Calculated properties

Rh growth on Rh(111) by thermal ALD with successive exposures to (1,5-cyclooctadiene)(cyclopentadienyl)rhodium, HI and H2, doses: 10 Pa for 2 s then 100 Pa for 10 s then 100 Pa for 10 s, with 5 s purges, cod: 1,5-cyclooctadiene / a mean-field microkinetic model on optB88-vdW//rev-vdW-DF2 (worse than guessing on published processes) (remark: this model missed its lab check; the model has no sink for the precursor's carbon, so any that stays limits growth; no growth of Rh, with solid C favoured; that may be false, as this functional puts deposition too far uphill) / net number of Rh atoms deposited per unit area per cycle at 200 °C 0.14 atoms/nm²
α-cristobalite SiO2(101) with 4.9 single silanols per nm², band of the O-H stretch of hydrogen-bonded OH bonded to Si (the higher in wavenumber of 2 such; one mode per cell) at the reacting site after the step O-H* + HfCp(NMe2)3 → O-Hf(C5H5)(NMe2)2* + HNMe2, 1.6 nm² cell / r2SCAN+rVV10 (remark: such values missed their lab check in r2SCAN+rVV10; the product may have lower forms) / harmonic normal-mode frequency 3538 cm⁻¹ / harmonic frequency of the deuterated isotopologue (D replacing H) 2578 cm⁻¹
vapor-phase oxidative addition reaction between Rh(acac)(CO) and NH3 yielding RhH(acac)(NH2)(CO), acac: acetylacetonate / PBE0-D3(BJ)//ωB97X-D3(BJ) (remark: the same calculation in ωB97M-V missed its lab check on activation energies) / enthalpy of activation at 298 K (singlet pathway, from separated reactants) -7.3 kJ mol⁻¹
TS for gas-phase activation of N2H4 by Ru(CO)3 via oxidative addition to form Ru(NH2)2(CO)3, along the singlet reaction coordinate / ωB97X-D3(BJ) (remark: spin-contaminated) / modulus of the imaginary frequency ω‡ 1236 cm⁻¹ / Σq_Hirshfeld (atoms of reactant 1) -0.09 e / magnitude of the net spin population on the first reactant's atoms 0.41
clean amorphous InGaZnO4, surface Ga atom (bonded to 3 O, and to F of the adsorbate; 1.6 Å below the adsorbate-free surface's top heavy atom) beside reacted F2 (split into F (on Ga and Zn) and F (on Zn)), coverage 0.86 × 10¹⁴ cm⁻² / HSE06 ΔSCF on r2SCAN+rVV10 geometries (remark: its lab check passed, but had no case like this; one small patch, and a learned potential made the glass; other products may be lower) / XPS chemical shift of Ga 2p3/2 from the substrate component 0.02 eV
gas-phase reaction B(OiPr)3 → B(OH)(OiPr)2 + propene / r2SCAN-D4//PBE0-D3(BJ) (remark: not checked against measurements) / ΔH‡ (298 K), one step 237.3 kJ mol⁻¹
gas-phase dissociative ionization e⁻ + Sn(vinyl) → Sn⁺ + C2H3 + 2 e⁻ / CCSD(T)//ωB97X-D3(BJ) (remark: not checked against measurements) / thermodynamic threshold energy at 0 K 9.76 eV
N-doped antipolar Pbca HfO2 (6.25% of anion sites) with charge-compensating vacancies on 3.12% of the O sites, no external stress, supercell composition Hf32O58N4 / HSE06 on r2SCAN+rVV10 geometries (remark: not checked against measurements) / calculated E_gap (counting any defect levels) 4.3 eV
C (carbon) [Fd-3m, #227], Nb_C center, Nb relaxes away from the ideal site, net defect charge +1, phonon scattering by carriers not included / PBEsol (partly with r2SCAN force constants) + T-matrix and Boltzmann transport (remark: the same calculation in r2SCAN missed its lab check on dopants that give free carriers; rough, as it's largely extrapolated to long waves; from a small supercell, whose images affect the defect strongly) / k_L (300 K, defect conc. 1e21 cm⁻³) 122 W/(m·K)
CuAu-I ordered InGaAs2, vacancy-assisted diffusion of substitutional P on As sites, an ordered alloy, path: the lowest for long-range travel within one plane, charge +1 / r2SCAN (remark: not checked against measurements) / barrier height for migration 2.47 eV
interstitial F at the Σ9 (221)[1-10] symmetric tilt grain boundary in fluorite CoSi2, 0.79 solute atoms/nm² / RPBE (remark: not checked against measurements) / most-stable-site segregation energy, bulk CoSi2 same-site reference, negative when bound -1.53 eV
gaseous COF2, name: carbonyl fluoride / r2SCAN-D4//ωB97X-D3(BJ) (remark: not checked against measurements) / EA_ad 0.20 eV / E(neutral) − E(anion) at the anion's equilibrium geometry 2.08 eV